amorphous In-Ga-Zn-O (In:Ga:Zn = 1:2:1), In atom (neighbours O at 2.10, 2.16, 2.16, 2.16, 2.27 and 2.28 Å; nearest metal Ga at 3.26 Å; 5.2 Å from the defect) at an O vacancy (charge +1; the missing O was bonded to 1 In and 2 Ga; nearest metals Ga at 1.7 Å, In at 2.0 Å, Ga at 2.4 Å, Zn at 2.7 Å and Ga at 3.6 Å); HSE06 on r2SCAN geometries (remark: a learned potential made the glass; this form is never the stable one in HSE06); net s spin on the atom (in its PAW sphere): 0.002 electrons; net p spin on the atom (in its PAW sphere): 0.002 electrons; net d spin on the atom (in its PAW sphere): 0.001 electrons
InGaZnO₄ (amorphous, low density, 5.53 g/cm³), In atom (neighbours O at 2.07, 2.11, 2.13, 2.15 and 2.23 Å; nearest metal Ga at 3.20 Å; 2.54 Å from the defect) at an O vacancy (charge +1; the missing O was bonded to 3 In and 1 Ga; nearest metals Ga at 1.8 Å, In at 2.3 Å, In at 2.5 Å, In at 2.7 Å and Ga at 3.3 Å); r2SCAN meta-GGA (remark: a learned potential made the glass; this form is never the stable one in HSE06); net s spin on the atom (in its PAW sphere): 0.002 electrons; net p spin on the atom (in its PAW sphere): 0.001 electrons; net d spin on the atom (in its PAW sphere): 0.001 electrons